Relaxed structures from a DFT study of the reaction OH* + tBuOH → OtBu* + H2O (surface group's replacement) on hydroxylated β-Ga2O3(010), with 5.8 terminal OH and 5.8 bridging OH per nm²

They can include metastable forms and reference structures, such as a clean host or a free molecule. Learned potentials proposed many of the starting structures, and made any amorphous part.

A slab (C4Ga48H40O88), relaxed in r2SCAN+rVV10 with the first 64 atoms held:
180
Lattice="11.595 0 0 -2.9132 11.8541 0 0 0 27.5" pbc="T T F"
H 0.086 2.013 6
H 5.876 2.017 6.003
H 3.481 5.823 6.08
H 9.279 5.826 6.08
H 0.776 6.104 6.14
H 6.575 6.106 6.142
H 3.143 9.469 6.338
H 8.938 9.467 6.337
O 2.661 6.245 6.365
O 8.458 6.245 6.366
O -0.102 5.953 6.536
O 5.697 5.956 6.537
O 2.764 10.25 6.752
O 8.56 10.249 6.751
O -0.211 1.915 6.909
O 5.583 1.913 6.912
H -0.789 7.461 7.334
H 5.008 7.463 7.335
H 4.661 0.448 7.402
H 10.461 0.448 7.402
H -1.98 11.414 7.382
H 3.818 11.414 7.382
H 4.384 3.201 7.571
H 10.173 3.206 7.567
Ga 0.117 4.928 8.009
Ga 5.914 4.929 8.009
Ga 2.827 6.977 7.999
Ga 8.624 6.977 8
O 1.466 0.061 8.066
O 7.263 0.061 8.067
O -1.32 7.886 8.054
O 4.477 7.888 8.054
O 1.3 11.826 8.139
O 7.098 11.827 8.137
O 1.547 3.789 8.156
O 7.344 3.789 8.156
O 4.306 3.982 8.152
O 10.102 3.982 8.155
O 1.374 8.075 8.207
O 7.172 8.075 8.207
Ga 1.709 9.922 8.244
Ga 7.506 9.922 8.243
Ga 1.116 1.959 8.26
Ga 6.912 1.959 8.261
Ga 2.921 4.041 9.534
Ga 8.717 4.042 9.535
Ga 4.236 1.048 9.645
Ga 10.034 1.049 9.644
O 2.686 2.036 9.598
O 8.483 2.036 9.598
O 0.06 5.902 9.586
O 5.857 5.903 9.587
O 2.857 5.961 9.554
O 8.654 5.961 9.555
Ga -0.029 7.827 9.558
Ga 5.768 7.827 9.558
O 0.17 9.835 9.603
O 5.967 9.835 9.604
Ga -1.381 10.825 9.586
Ga 4.416 10.825 9.586
O 2.834 9.941 9.747
O 8.632 9.941 9.747
O 0.026 1.931 9.768
O 5.823 1.93 9.769
O 4.151 3.981 11.048
O 9.948 3.98 11.047
O -1.293 7.879 11.04
O 4.506 7.878 11.047
O 1.543 3.849 11.135
O 7.338 3.849 11.132
Ga -0.033 4.838 11.069
Ga 5.762 4.844 11.074
Ga 2.897 7 11.075
Ga 8.695 7.003 11.074
O 1.328 8.011 11.137
O 7.128 8.013 11.143
O 4.277 0.046 11.185
O 10.074 0.045 11.187
Ga 1.329 1.871 11.221
Ga 7.129 1.871 11.216
Ga 1.547 9.989 11.208
Ga 7.349 9.988 11.215
O -1.403 11.814 11.157
O 4.395 11.816 11.152
O 8.578 2.056 12.648
Ga 2.99 4.044 12.569
Ga 8.784 4.046 12.561
O 0.051 5.899 12.571
O 5.846 5.902 12.579
O 2.823 5.964 12.599
O 8.613 5.964 12.594
Ga -0.129 7.815 12.566
Ga 5.668 7.816 12.578
O 0.087 9.802 12.645
Ga 4.351 1.065 12.724
Ga 10.158 1.063 12.728
O 0.179 1.922 12.749
O 5.967 1.927 12.745
O 2.776 2.058 12.652
O 5.891 9.794 12.651
O 2.706 9.932 12.737
Ga -1.481 10.817 12.715
Ga 4.319 10.802 12.696
O 8.504 9.941 12.752
O 4.301 3.981 13.997
O 10.095 4.005 14
O -1.419 7.847 14.021
O 4.386 7.86 14.045
Ga 0.09 4.887 14.09
Ga 5.88 4.878 14.096
Ga 2.799 6.971 14.141
Ga 8.593 6.96 14.14
O 4.271 0.033 14.243
Ga 7.217 1.892 14.231
O 1.646 3.904 14.18
O 7.444 3.904 14.151
O 1.236 7.947 14.153
O 7.04 7.951 14.182
Ga 1.432 9.958 14.216
Ga 7.237 9.96 14.239
O 4.385 11.816 14.236
O 10.076 0.033 14.252
Ga 1.437 1.899 14.261
O -1.429 11.829 14.268
Ga 3.233 4.009 15.538
Ga 9 3.996 15.507
Ga -0.3 7.848 15.53
O 2.836 2.163 15.621
O 8.589 2.162 15.612
O 5.898 5.931 15.612
O 0.102 5.952 15.608
Ga 5.5 7.838 15.557
O 0.039 9.695 15.585
O 5.841 9.704 15.616
O 5.904 1.948 15.748
O 0.054 1.958 15.662
O 2.849 5.903 15.665
O 8.648 5.887 15.677
O 2.729 9.888 15.711
Ga 4.254 1.018 15.813
Ga 10.025 1.037 15.804
O 8.534 9.904 15.752
Ga -1.403 10.804 15.813
Ga 4.373 10.781 15.78
H -0.019 2.745 16.234
H 5.376 5.433 16.305
H -0.346 5.464 16.338
H 6.472 1.508 16.428
H 3.368 6.402 16.366
H 9.179 6.393 16.36
H 2.186 10.251 16.447
H 7.997 10.306 16.473
O 10.324 4.032 16.861
O 4.391 4.242 16.975
O -1.361 7.521 17.02
O 4.358 7.591 17.001
H 4.934 3.46 17.12
O 7.275 0.059 17.216
O 10.179 0.02 17.29
O 1.508 11.842 17.294
H -1.734 8.304 17.435
O -1.235 11.521 17.453
H 0.89 0.151 17.725
H 0.617 11.712 17.671
H 6.389 11.783 17.692
H 10.027 4.026 17.774
H 3.573 11.742 17.75
H 6.852 7.661 18.01
H 6.184 6.037 18.292
C 4.715 7.636 18.389
H 5.392 9.691 18.35
C 6.125 7.083 18.596
H 3.657 9.49 18.673
H 3.737 5.752 18.789
C 4.65 9.081 18.869
H 2.687 7.176 18.95
C 3.691 6.786 19.133
H 6.422 7.155 19.644
H 4.844 9.149 19.942
H 3.876 6.809 20.209

A slab (C4Ga48H40O88), relaxed in r2SCAN+rVV10 with the first 64 atoms held:
180
Lattice="11.595 0 0 -2.9132 11.8541 0 0 0 27.5" pbc="T T F"
H 0.086 2.013 6
H 5.876 2.017 6.003
H 3.481 5.823 6.08
H 9.279 5.826 6.08
H 0.776 6.104 6.14
H 6.575 6.106 6.142
H 3.143 9.469 6.338
H 8.938 9.467 6.337
O 2.661 6.245 6.365
O 8.458 6.245 6.366
O -0.102 5.953 6.536
O 5.697 5.956 6.537
O 2.764 10.25 6.752
O 8.56 10.249 6.751
O -0.211 1.915 6.909
O 5.583 1.913 6.912
H -0.789 7.461 7.334
H 5.008 7.463 7.335
H 4.661 0.448 7.402
H 10.461 0.448 7.402
H -1.98 11.414 7.382
H 3.818 11.414 7.382
H 4.384 3.201 7.571
H 10.173 3.206 7.567
Ga 0.117 4.928 8.009
Ga 5.914 4.929 8.009
Ga 2.827 6.977 7.999
Ga 8.624 6.977 8
O 1.466 0.061 8.066
O 7.263 0.061 8.067
O -1.32 7.886 8.054
O 4.477 7.888 8.054
O 1.3 11.826 8.139
O 7.098 11.827 8.137
O 1.547 3.789 8.156
O 7.344 3.789 8.156
O 4.306 3.982 8.152
O 10.102 3.982 8.155
O 1.374 8.075 8.207
O 7.172 8.075 8.207
Ga 1.709 9.922 8.244
Ga 7.506 9.922 8.243
Ga 1.116 1.959 8.26
Ga 6.912 1.959 8.261
Ga 2.921 4.041 9.534
Ga 8.717 4.042 9.535
Ga 4.236 1.048 9.645
Ga 10.034 1.049 9.644
O 2.686 2.036 9.598
O 8.483 2.036 9.598
O 0.06 5.902 9.586
O 5.857 5.903 9.587
O 2.857 5.961 9.554
O 8.654 5.961 9.555
Ga -0.029 7.827 9.558
Ga 5.768 7.827 9.558
O 0.17 9.835 9.603
O 5.967 9.835 9.604
Ga -1.381 10.825 9.586
Ga 4.416 10.825 9.586
O 2.834 9.941 9.747
O 8.632 9.941 9.747
O 0.026 1.931 9.768
O 5.823 1.93 9.769
O 4.15 3.98 11.046
O 9.948 3.978 11.047
O -1.294 7.88 11.04
O 4.504 7.878 11.046
O 1.542 3.849 11.132
O 7.339 3.847 11.132
Ga -0.036 4.837 11.067
Ga 5.763 4.838 11.067
Ga 2.897 7.001 11.076
Ga 8.694 7.003 11.074
O 1.329 8.013 11.138
O 7.127 8.013 11.14
O 4.275 0.048 11.188
O 10.074 0.046 11.187
Ga 1.331 1.868 11.219
Ga 7.129 1.868 11.22
Ga 1.55 9.992 11.211
Ga 7.346 9.99 11.212
O -1.401 11.813 11.158
O 4.397 11.813 11.157
Ga 2.984 4.045 12.559
Ga 8.783 4.04 12.561
O 0.051 5.902 12.567
O 5.848 5.903 12.567
O 2.817 5.964 12.599
O 8.613 5.959 12.593
Ga -0.126 7.817 12.564
Ga 5.668 7.818 12.574
O 0.089 9.798 12.648
O 5.886 9.795 12.649
Ga 4.354 1.069 12.73
Ga 10.153 1.063 12.731
O 0.174 1.922 12.741
O 5.972 1.923 12.741
O 2.776 2.062 12.656
O 8.576 2.058 12.657
O 2.708 9.935 12.743
O 8.504 9.938 12.746
Ga -1.479 10.812 12.714
Ga 4.319 10.812 12.712
O 4.295 4.007 13.994
O 10.094 4.01 14
O -1.413 7.842 14.022
O 4.39 7.833 14.048
Ga 0.085 4.895 14.087
Ga 5.885 4.888 14.081
Ga 2.798 6.957 14.15
Ga 8.599 6.955 14.139
O 4.255 0.033 14.246
O 1.64 3.912 14.169
O 7.441 3.907 14.165
O 1.243 7.942 14.162
O 7.045 7.942 14.169
Ga 1.438 9.962 14.225
Ga 7.24 9.957 14.231
O 10.065 0.031 14.252
Ga 1.41 1.893 14.256
Ga 7.21 1.888 14.259
O -1.441 11.824 14.265
O 4.363 11.822 14.261
Ga 3.21 3.988 15.505
Ga 9.012 3.994 15.512
Ga -0.293 7.849 15.53
O 0.021 1.968 15.638
O 5.82 1.96 15.636
O 2.781 2.16 15.629
O 8.583 2.167 15.632
O 5.924 5.938 15.609
O 0.113 5.951 15.613
Ga 5.512 7.847 15.55
O 0.04 9.696 15.585
O 5.843 9.697 15.579
O 2.867 5.883 15.687
O 8.662 5.888 15.681
O 2.731 9.896 15.711
O 8.536 9.886 15.744
Ga 4.21 1.017 15.816
Ga 10.007 1.023 15.816
Ga -1.407 10.799 15.812
Ga 4.382 10.781 15.806
H -0.041 2.749 16.219
H 5.739 2.752 16.201
H -0.343 5.463 16.339
H 5.443 5.455 16.32
H 3.395 6.392 16.376
H 9.201 6.395 16.359
H 2.205 10.245 16.463
H 8.002 10.3 16.463
O 4.544 4.016 16.848
O 10.335 4.044 16.868
O -1.348 7.519 17.026
O 4.387 7.571 17.005
O 4.429 0.015 17.299
O 10.232 0.007 17.293
H -1.742 8.303 17.419
O -1.254 11.529 17.447
O 4.568 11.602 17.397
H 0.833 0.09 17.725
H 6.66 0.178 17.668
H 0.64 11.713 17.694
H 6.437 11.735 17.686
H 4.251 3.946 17.76
H 10.033 4 17.779
H 6.797 7.815 18.142
H 6.027 9.421 18.129
C 4.648 7.773 18.402
H 3.569 9.644 18.518
C 6.01 8.434 18.591
H 5.435 5.775 18.708
H 2.562 8.198 18.75
H 3.674 5.918 18.93
C 3.534 8.65 18.964
C 4.636 6.411 19.095
H 6.244 8.548 19.651
H 3.632 8.759 20.046
H 4.779 6.524 20.172

A slab (C4Ga48H40O88), relaxed in r2SCAN+rVV10 with the first 64 atoms held:
180
Lattice="11.595 0 0 -2.9132 11.8541 0 0 0 27.5" pbc="T T F"
H 0.086 2.013 6
H 5.876 2.017 6.003
H 3.481 5.823 6.08
H 9.279 5.826 6.08
H 0.776 6.104 6.14
H 6.575 6.106 6.142
H 3.143 9.469 6.338
H 8.938 9.467 6.337
O 2.661 6.245 6.365
O 8.458 6.245 6.366
O -0.102 5.953 6.536
O 5.697 5.956 6.537
O 2.764 10.25 6.752
O 8.56 10.249 6.751
O -0.211 1.915 6.909
O 5.583 1.913 6.912
H -0.789 7.461 7.334
H 5.008 7.463 7.335
H 4.661 0.448 7.402
H 10.461 0.448 7.402
H -1.98 11.414 7.382
H 3.818 11.414 7.382
H 4.384 3.201 7.571
H 10.173 3.206 7.567
Ga 0.117 4.928 8.009
Ga 5.914 4.929 8.009
Ga 2.827 6.977 7.999
Ga 8.624 6.977 8
O 1.466 0.061 8.066
O 7.263 0.061 8.067
O -1.32 7.886 8.054
O 4.477 7.888 8.054
O 1.3 11.826 8.139
O 7.098 11.827 8.137
O 1.547 3.789 8.156
O 7.344 3.789 8.156
O 4.306 3.982 8.152
O 10.102 3.982 8.155
O 1.374 8.075 8.207
O 7.172 8.075 8.207
Ga 1.709 9.922 8.244
Ga 7.506 9.922 8.243
Ga 1.116 1.959 8.26
Ga 6.912 1.959 8.261
Ga 2.921 4.041 9.534
Ga 8.717 4.042 9.535
Ga 4.236 1.048 9.645
Ga 10.034 1.049 9.644
O 2.686 2.036 9.598
O 8.483 2.036 9.598
O 0.06 5.902 9.586
O 5.857 5.903 9.587
O 2.857 5.961 9.554
O 8.654 5.961 9.555
Ga -0.029 7.827 9.558
Ga 5.768 7.827 9.558
O 0.17 9.835 9.603
O 5.967 9.835 9.604
Ga -1.381 10.825 9.586
Ga 4.416 10.825 9.586
O 2.834 9.941 9.747
O 8.632 9.941 9.747
O 0.026 1.931 9.768
O 5.823 1.93 9.769
O 4.149 3.979 11.046
O 9.948 3.979 11.047
O -1.293 7.88 11.041
O 4.504 7.88 11.046
O 1.541 3.849 11.133
O 7.34 3.847 11.131
Ga -0.036 4.838 11.068
Ga 5.762 4.836 11.064
Ga 2.897 7.001 11.076
Ga 8.694 7.003 11.074
O 1.33 8.013 11.138
O 7.127 8.014 11.142
O 4.276 0.047 11.188
O 10.075 0.046 11.188
Ga 1.331 1.867 11.22
Ga 7.13 1.867 11.219
Ga 1.55 9.991 11.212
Ga 7.347 9.99 11.214
O -1.401 11.812 11.158
O 4.397 11.812 11.156
Ga 2.981 4.044 12.558
Ga 8.784 4.04 12.561
O 0.053 5.904 12.567
O 5.845 5.903 12.562
O 2.821 5.965 12.601
O 8.613 5.96 12.593
Ga -0.126 7.819 12.565
Ga 5.668 7.819 12.575
O 0.091 9.798 12.649
Ga 4.355 1.069 12.728
Ga 10.153 1.06 12.733
O 0.174 1.921 12.742
O 5.973 1.924 12.739
O 2.775 2.06 12.656
O 8.579 2.056 12.654
O 5.888 9.795 12.653
O 2.709 9.933 12.744
O 8.505 9.94 12.75
Ga -1.477 10.812 12.715
Ga 4.319 10.811 12.712
O 4.29 3.998 13.992
O 10.096 4.013 13.998
O -1.41 7.841 14.024
Ga 0.087 4.897 14.086
Ga 5.884 4.871 14.063
Ga 8.6 6.955 14.139
O 4.393 7.842 14.055
O 4.26 0.031 14.245
O 1.64 3.912 14.169
O 7.445 3.904 14.155
Ga 2.804 6.96 14.151
O 1.247 7.942 14.166
O 7.048 7.945 14.173
Ga 1.444 9.96 14.23
Ga 7.242 9.96 14.237
O 10.065 0.032 14.257
Ga 1.409 1.893 14.257
Ga 7.215 1.885 14.256
O -1.436 11.825 14.267
O 4.364 11.82 14.259
Ga 3.209 3.99 15.506
Ga 9.014 3.996 15.511
Ga -0.29 7.848 15.532
O 0.019 1.967 15.639
O 5.814 1.976 15.623
O 2.779 2.161 15.632
O 8.585 2.172 15.625
O 0.118 5.95 15.614
O 5.923 5.925 15.58
Ga 5.525 7.844 15.55
O 0.045 9.695 15.589
O 5.85 9.698 15.597
O 2.877 5.886 15.686
O 8.659 5.888 15.682
O 2.742 9.892 15.721
O 8.54 9.89 15.749
Ga 4.212 1.02 15.809
Ga 10.002 1.024 15.823
Ga -1.402 10.799 15.813
Ga 4.39 10.788 15.814
H -0.033 2.742 16.228
H 5.734 2.772 16.182
H -0.341 5.459 16.338
H 5.464 5.461 16.312
H 3.424 6.374 16.373
H 9.2 6.393 16.359
H 2.214 10.246 16.47
H 8.006 10.311 16.465
O 4.521 4.029 16.874
O 10.334 4.047 16.87
O -1.346 7.518 17.027
O 4.444 7.54 17.034
O 4.431 0.032 17.3
O 10.236 0.003 17.296
H -1.736 8.303 17.424
O -1.247 11.533 17.447
O 4.563 11.697 17.354
H 6.641 0.248 17.618
H 0.842 0.099 17.723
H 0.64 11.729 17.691
H 6.443 11.735 17.695
H 4.229 3.769 17.752
H 10.026 4.046 17.78
H 6.943 7.146 17.982
H 6.007 5.678 18.319
H 5.867 9.428 18.347
C 4.846 7.523 18.412
C 6.138 6.726 18.596
H 4.155 9.545 18.748
H 3.536 5.85 18.813
C 5.055 8.949 18.899
H 2.781 7.438 19.028
C 3.7 6.868 19.176
H 6.466 6.764 19.637
H 5.31 8.963 19.961
H 3.915 6.824 20.245

A slab (C4Ga48H40O88), relaxed in r2SCAN+rVV10 with the first 64 atoms held:
180
Lattice="11.595 0 0 -2.9132 11.8541 0 0 0 27.5" pbc="T T F"
H 0.086 2.013 6
H 5.876 2.017 6.003
H 3.481 5.823 6.08
H 9.279 5.826 6.08
H 0.776 6.104 6.14
H 6.575 6.106 6.142
H 3.143 9.469 6.338
H 8.938 9.467 6.337
O 2.661 6.245 6.366
O 8.458 6.245 6.366
O -0.102 5.953 6.536
O 5.697 5.956 6.538
O 2.764 10.25 6.752
O 8.56 10.249 6.75
O -0.211 1.915 6.909
O 5.583 1.913 6.912
H -0.789 7.461 7.334
H 5.008 7.463 7.335
H 4.661 0.448 7.402
H 10.461 0.448 7.402
H -1.98 11.414 7.382
H 3.818 11.414 7.382
H 4.384 3.201 7.571
H 10.173 3.206 7.567
Ga 0.117 4.928 8.009
Ga 5.914 4.929 8.009
Ga 2.827 6.977 7.999
Ga 8.624 6.977 8
O 1.466 0.061 8.066
O 7.262 0.062 8.067
O -1.32 7.886 8.054
O 4.476 7.888 8.054
O 1.3 11.826 8.138
O 7.098 11.827 8.137
O 1.547 3.789 8.156
O 7.344 3.789 8.156
O 4.306 3.982 8.152
O 10.102 3.982 8.155
O 1.374 8.075 8.206
O 7.172 8.075 8.206
Ga 1.709 9.922 8.244
Ga 7.506 9.922 8.244
Ga 1.116 1.959 8.26
Ga 6.912 1.959 8.261
Ga 2.921 4.041 9.534
Ga 8.717 4.042 9.535
Ga 4.236 1.048 9.644
Ga 10.034 1.049 9.644
O 2.686 2.036 9.598
O 8.483 2.036 9.598
O 0.06 5.902 9.586
O 5.857 5.903 9.587
O 2.857 5.961 9.554
O 8.654 5.961 9.554
Ga -0.03 7.827 9.558
Ga 5.768 7.827 9.558
O 0.17 9.834 9.603
O 5.967 9.835 9.604
Ga -1.381 10.825 9.586
Ga 4.416 10.825 9.586
O 2.834 9.941 9.747
O 8.632 9.941 9.747
O 0.026 1.931 9.768
O 5.823 1.93 9.769
O 4.151 3.984 11.049
O 9.947 3.979 11.047
O -1.293 7.88 11.04
O 4.507 7.875 11.049
O 1.545 3.851 11.135
O 7.338 3.851 11.131
Ga -0.034 4.837 11.068
Ga 5.763 4.847 11.079
Ga 2.898 7 11.076
Ga 8.695 7.003 11.073
O 1.328 8.01 11.136
O 7.127 8.011 11.142
O 4.276 0.046 11.185
O 10.074 0.046 11.187
Ga 1.331 1.872 11.22
Ga 7.128 1.872 11.215
Ga 1.547 9.988 11.206
Ga 7.346 9.988 11.213
O -1.402 11.815 11.157
O 4.395 11.817 11.152
O 8.575 2.058 12.649
Ga 2.992 4.048 12.569
Ga 8.78 4.048 12.561
O 0.049 5.897 12.571
O 5.847 5.897 12.59
O 2.821 5.968 12.602
O 8.615 5.964 12.593
Ga -0.128 7.813 12.565
Ga 5.671 7.812 12.582
O 0.087 9.802 12.642
O 5.892 9.793 12.644
Ga 4.35 1.067 12.723
Ga 10.158 1.068 12.726
O 0.179 1.925 12.747
O 5.965 1.931 12.744
O 2.776 2.061 12.652
O 2.707 9.929 12.734
O 8.504 9.938 12.748
Ga -1.482 10.815 12.712
Ga 4.32 10.801 12.696
O 4.293 3.987 14.005
O 10.09 4.002 14.002
O -1.417 7.85 14.02
Ga 0.085 4.886 14.09
Ga 5.874 4.88 14.116
Ga 2.803 6.983 14.14
Ga 8.596 6.96 14.139
O 1.233 7.947 14.148
O 4.396 7.855 14.052
O 4.272 0.033 14.24
O 10.077 0.038 14.247
Ga 7.216 1.892 14.228
O 1.642 3.906 14.185
O 7.441 3.907 14.156
O 7.043 7.946 14.183
Ga 1.427 9.959 14.209
Ga 7.237 9.964 14.231
O 4.377 11.817 14.236
Ga 1.433 1.894 14.259
O -1.432 11.826 14.265
Ga 3.209 4.008 15.535
Ga 8.995 3.995 15.509
Ga -0.298 7.849 15.529
O 2.83 2.153 15.613
O 8.58 2.159 15.618
O 5.891 5.926 15.641
O 0.098 5.951 15.607
Ga 5.513 7.844 15.565
O 0.041 9.697 15.584
O 5.841 9.714 15.579
O 0.048 1.958 15.657
O 5.899 1.951 15.738
O 2.845 5.92 15.665
O 8.649 5.89 15.678
O 2.729 9.871 15.691
O 8.534 9.901 15.745
Ga 4.251 1.016 15.809
Ga 10.021 1.036 15.803
Ga -1.405 10.803 15.813
Ga 4.369 10.773 15.775
H -0.018 2.742 16.233
H 5.363 5.443 16.337
H -0.352 5.465 16.337
H 6.468 1.564 16.439
H 3.347 6.398 16.38
H 9.181 6.394 16.361
H 2.191 10.193 16.444
H 7.996 10.286 16.473
O 10.315 4.033 16.863
O 4.315 4.254 16.993
O -1.348 7.523 17.026
O 4.409 7.644 17.034
H 4.799 3.461 17.241
O 4.435 0.009 17.302
O 10.179 0.028 17.294
O 4.371 11.815 17.269
H -1.706 8.305 17.454
O -1.231 11.522 17.451
H 0.888 0.14 17.73
H 0.635 11.726 17.685
H 3.517 11.735 17.723
H 6.392 11.795 17.705
H 10.017 4.026 17.776
H 6.84 8.123 18.088
H 5.916 9.639 18.122
C 4.717 7.85 18.421
C 6.007 8.651 18.571
H 3.437 9.589 18.559
H 5.724 5.951 18.688
H 2.615 8.049 18.867
H 3.987 5.887 18.973
C 3.54 8.608 19.027
C 4.878 6.498 19.109
H 6.264 8.772 19.626
H 3.674 8.755 20.101
H 5.055 6.635 20.178

A slab (C4Ga48H40O88), relaxed in r2SCAN+rVV10 with the first 64 atoms held:
180
Lattice="11.595 0 0 -2.9132 11.8541 0 0 0 27.5" pbc="T T F"
H 0.086 2.013 6
H 5.876 2.017 6.003
H 3.481 5.823 6.08
H 9.279 5.826 6.08
H 0.776 6.104 6.14
H 6.575 6.106 6.142
H 3.143 9.469 6.338
H 8.938 9.467 6.337
O 2.661 6.245 6.366
O 8.458 6.245 6.366
O -0.102 5.953 6.536
O 5.697 5.956 6.538
O 2.764 10.25 6.752
O 8.56 10.249 6.75
O -0.211 1.915 6.909
O 5.583 1.913 6.912
H -0.789 7.461 7.334
H 5.008 7.463 7.335
H 4.661 0.448 7.402
H 10.461 0.448 7.402
H -1.98 11.414 7.382
H 3.818 11.414 7.382
H 4.384 3.201 7.571
H 10.173 3.206 7.567
Ga 0.117 4.928 8.009
Ga 5.914 4.929 8.009
Ga 2.827 6.977 7.999
Ga 8.624 6.977 8
O 1.466 0.061 8.066
O 7.262 0.062 8.067
O -1.32 7.886 8.054
O 4.476 7.888 8.054
O 1.3 11.826 8.138
O 7.098 11.827 8.137
O 1.547 3.789 8.156
O 7.344 3.789 8.156
O 4.306 3.982 8.152
O 10.102 3.982 8.155
O 1.374 8.075 8.206
O 7.172 8.075 8.206
Ga 1.709 9.922 8.244
Ga 7.506 9.922 8.244
Ga 1.116 1.959 8.26
Ga 6.912 1.959 8.261
Ga 2.921 4.041 9.534
Ga 8.717 4.042 9.535
Ga 4.236 1.048 9.644
Ga 10.034 1.049 9.644
O 2.686 2.036 9.598
O 8.483 2.036 9.598
O 0.06 5.902 9.586
O 5.857 5.903 9.587
O 2.857 5.961 9.554
O 8.654 5.961 9.554
Ga -0.03 7.827 9.558
Ga 5.768 7.827 9.558
O 0.17 9.834 9.603
O 5.967 9.835 9.604
Ga -1.381 10.825 9.586
Ga 4.416 10.825 9.586
O 2.834 9.941 9.747
O 8.632 9.941 9.747
O 0.026 1.931 9.768
O 5.823 1.93 9.769
O -1.29 7.879 11.041
O 4.508 7.875 11.049
O 1.543 3.856 11.136
O 7.34 3.851 11.133
O 4.151 3.989 11.051
O 9.949 3.981 11.05
Ga -0.036 4.848 11.083
Ga 5.765 4.849 11.083
Ga 2.898 7.002 11.073
Ga 8.697 7.003 11.07
O 1.328 8.008 11.137
O 7.126 8.008 11.14
O 4.273 0.046 11.185
O 10.075 0.044 11.183
Ga 1.33 1.879 11.216
Ga 7.126 1.876 11.216
Ga 1.547 9.987 11.208
Ga 7.342 9.985 11.209
O -1.404 11.82 11.15
O 4.394 11.818 11.15
O 2.775 2.065 12.646
O 8.576 2.056 12.645
Ga 8.789 4.048 12.572
Ga 2.989 4.06 12.571
O 0.046 5.892 12.599
O 5.845 5.893 12.6
O 2.82 5.978 12.604
O 8.614 5.963 12.587
Ga -0.126 7.808 12.571
Ga 5.668 7.809 12.582
O 0.091 9.801 12.639
O 5.889 9.797 12.638
Ga 4.352 1.069 12.72
Ga 10.155 1.066 12.718
O 0.172 1.933 12.747
O 5.966 1.931 12.746
O 2.705 9.926 12.737
O 8.5 9.935 12.741
Ga -1.482 10.803 12.692
Ga 4.316 10.802 12.694
O 4.281 3.986 14.013
O 10.088 3.987 14.016
O -1.427 7.874 14.007
Ga 0.07 4.889 14.138
Ga 5.871 4.866 14.125
Ga 2.795 6.999 14.138
Ga 8.591 6.971 14.122
O 4.39 7.87 14.05
O 4.281 0.034 14.239
O 10.094 0.038 14.241
Ga 1.438 1.9 14.228
Ga 7.236 1.893 14.229
O 1.637 3.914 14.183
O 7.438 3.895 14.161
O 1.219 7.955 14.161
O 7.033 7.954 14.173
Ga 1.421 9.959 14.213
Ga 7.229 9.963 14.217
O -1.413 11.823 14.23
O 4.386 11.818 14.233
Ga 3.176 4.013 15.533
Ga 8.991 4.012 15.543
Ga -0.34 7.851 15.541
O 2.827 2.144 15.6
O 8.626 2.154 15.609
O 5.866 5.925 15.64
O 8.611 5.906 15.637
Ga 5.508 7.849 15.562
O 0.031 9.708 15.608
O 5.847 9.724 15.576
O 0.124 1.955 15.737
O 5.919 1.954 15.734
O 2.83 5.934 15.657
O 0.056 5.959 15.657
O 2.731 9.873 15.693
Ga 4.269 1.035 15.794
Ga 10.065 1.045 15.791
O 8.535 9.902 15.756
Ga -1.411 10.818 15.781
Ga 4.372 10.778 15.774
H 5.348 5.456 16.346
H 9.118 6.401 16.345
H 6.48 1.574 16.444
H -0.447 5.468 16.367
H 3.317 6.399 16.385
H 0.684 1.584 16.453
H 2.195 10.168 16.455
H 7.974 10.312 16.453
O 4.241 4.262 17.015
O 10.08 4.292 17.011
O -1.47 7.589 16.988
O 4.43 7.68 17.05
H -1.987 8.366 17.219
O 4.411 0.036 17.301
O 10.185 0.031 17.293
O -1.412 11.846 17.283
O 4.383 11.835 17.259
H 4.647 3.467 17.369
H 10.503 3.509 17.371
H 3.546 11.743 17.737
H 0.625 11.792 17.711
H 6.387 11.812 17.686
H -2.239 11.732 17.772
H 6.952 7.878 17.969
H 6.208 9.496 18.05
C 4.835 7.848 18.419
C 6.214 8.501 18.495
H 3.771 9.718 18.631
H 5.661 5.859 18.661
H 3.932 5.967 18.994
H 2.797 8.276 18.975
C 4.884 6.486 19.103
C 3.784 8.728 19.089
H 6.549 8.586 19.531
H 5.104 6.602 20.167
H 3.99 8.848 20.154
